[r²SCAN+rVV10] AlTeI (Pnnm, orthorhombic), (010) surface: γ_surf = 0.10 J/m2
[r²SCAN] Ru₁₅GeB₂₄ (P3m1, trigonal): V/N = 9.4 Å³ per atom